glassy InGaZnO4, O atom (of a hydroxyl; neighbours Ga at 1.94 Å (which has 5 O), Zn at 2.25 Å (5 O), In at 2.39 Å (5 O); H at 0.969 Å; 0.97 Å from the defect) at an O vacancy holding two H (charge +2; as one H on metal and a hydroxyl; the missing O was bonded to 3 In and 1 Zn; nearest metals In at 2.0 Å, In at 2.3 Å, In at 2.4 Å, Zn at 2.4 Å and Zn at 3.0 Å) | r²SCAN (remark: such values missed their lab check; a learned potential made the glass) | ¹⁷O quadrupolar coupling constant C_Q: -6.53 MHz | quadrupolar asymmetry parameter ηQ: 0.79
amorphous 1:1:4 indium-gallium-zinc oxide, O atom (bonded to 2 In and 2 Zn; 2.39 Å from the defect) at an O vacancy holding one H (charge -1; as H on metal; the missing O was bonded to 1 In and 3 Zn; nearest metals Ga at 1.5 Å, In at 1.8 Å, Zn at 2.5 Å, Zn at 2.6 Å and Zn at 3.3 Å) | HSE06 on r2SCAN geometries (remark: such values missed their lab check; a learned potential made the glass; metals trap two of the electrons, and in HSE06 such forms are almost never as stable as charge +1) | ¹⁷O quadrupolar coupling constant C_Q: -3.90 MHz
amorphous indium-gallium oxide (1:1 In:Ga), O atom (bonded to 2 In and 1 Ga; 3.89 Å from the defect) at interstitial H (charge -1; as a hydroxyl; nearest metals In at 2.4 Å, Ga at 2.5 Å, In at 2.5 Å, In at 2.7 Å and Ga at 3.0 Å) | r²SCAN (remark: such values missed their lab check; a learned potential made the glass; metals trap two of the electrons, and in HSE06 such forms are almost never as stable as charge +1; includes a lasting rearrangement of the glass) | ¹⁷O quadrupolar coupling constant C_Q: 4.22 MHz | quadrupolar asymmetry parameter ηQ: 0.80
amorphous 3:1:2 indium-gallium-zinc oxide, O atom (bonded to 3 In and 1 Zn at 1.98 to 2.23 Å), melt-quench model no. 1, without defects | r²SCAN (remark: such values missed their lab check; a learned potential made the glass) | ¹⁷O quadrupolar coupling constant C_Q: 2.22 MHz | quadrupolar asymmetry parameter ηQ: 0.50
glassy In2O3, O atom (bonded to 3 In at 2.11 to 2.14 Å), melt-quench model no. 1, without defects | HSE06 on r2SCAN geometries (remark: such values missed their lab check; a learned potential made the glass) | ¹⁷O quadrupolar coupling constant C_Q: 5.04 MHz
amorphous 1:2:1 indium-gallium-zinc oxide, O atom (neighbours Ga at 1.84 Å (which has 4 O), Ga at 1.89 Å (4 O), In at 2.17 Å (5 O); 2.66 Å from the defect) at an O vacancy (charge 0; the missing O was bonded to 3 Ga; nearest metals Ga at 1.6 Å, Ga at 1.6 Å, Ga at 2.4 Å, Ga at 3.2 Å and Zn at 3.4 Å) | r²SCAN (remark: such values missed their lab check; a learned potential made the glass) | ¹⁷O quadrupolar coupling constant C_Q: 6.24 MHz | quadrupolar asymmetry parameter ηQ: 0.38
amorphous 1:3:6 indium-gallium-zinc oxide, O atom (bonded to 1 Ga and 2 Zn; 1.71 Å from the defect) at interstitial H (charge +1; as a hydroxyl; nearest metals Zn at 2.4 Å, Ga at 2.4 Å, Ga at 2.5 Å, Ga at 2.5 Å and Zn at 2.6 Å) | r²SCAN (remark: such values missed their lab check; a learned potential made the glass; includes a lasting rearrangement of the glass) | ¹⁷O quadrupolar coupling constant C_Q: 5.00 MHz | quadrupolar asymmetry parameter ηQ: 0.44
amorphous 4:1:1 indium-gallium-zinc oxide, O atom (bonded to 2 In, 1 Ga and 1 Zn; 2.36 Å from the defect) at interstitial H (charge -1; as H on metal; nearest metals In at 1.8 Å, In at 2.1 Å, Zn at 2.2 Å, Zn at 2.8 Å and Ga at 3.0 Å) | r²SCAN (remark: such values missed their lab check; a learned potential made the glass; the structure isn't a minimum in HSE06; usually not the lowest form at this charge) | ¹⁷O quadrupolar coupling constant C_Q: -1.97 MHz | quadrupolar asymmetry parameter ηQ: 0.59
amorphous 2:2:1 indium-gallium-zinc oxide, O atom (bonded to 2 In and 2 Zn; 3.08 Å from the defect) at interstitial H (charge -1; as a hydroxyl; nearest metals Zn at 2.5 Å, In at 2.7 Å, In at 2.8 Å, Ga at 2.9 Å and Zn at 2.9 Å) | HSE06 on r2SCAN geometries (remark: such values missed their lab check; a learned potential made the glass; it may ionize in a larger cell; metals trap two of the electrons, and in HSE06 such forms are almost never as stable as charge +1; includes a lasting rearrangement of the glass; the sign means little, as η is near 1) | ¹⁷O quadrupolar coupling constant C_Q: 2.61 MHz
amorphous In-Zn oxide (In:Zn = 1:1), O atom (bonded to 3 In and 1 Zn at 1.90 to 2.32 Å), defect-free, quenched sample 4 | r²SCAN (remark: such values missed their lab check; a learned potential made the glass) | ¹⁷O quadrupolar coupling constant C_Q: -2.69 MHz | quadrupolar asymmetry parameter ηQ: 0.47
amorphous indium-gallium oxide (2:1 In:Ga), O atom (bonded to 3 In and 1 Ga at 1.82 to 2.39 Å), melt-quench model no. 2, without defects | r²SCAN (remark: such values missed their lab check; a learned potential made the glass) | ¹⁷O quadrupolar coupling constant C_Q: -2.27 MHz | quadrupolar asymmetry parameter ηQ: 0.76
amorphous 3:1:1 indium-gallium-zinc oxide, O atom (bonded to 2 In, 1 Ga and 1 Zn; to 2 In and 1 Zn without the defect; 3.42 Å from the defect) at interstitial H (charge -1; as a hydroxyl; nearest metals Zn at 2.5 Å, Ga at 2.5 Å, Zn at 2.5 Å, In at 2.6 Å and In at 2.8 Å) | HSE06 on r2SCAN geometries (remark: such values missed their lab check; a learned potential made the glass; it may ionize in a larger cell; metals trap two of the electrons, and in HSE06 such forms are almost never as stable as charge +1; includes a lasting rearrangement of the glass) | ¹⁷O quadrupolar coupling constant C_Q: 3.22 MHz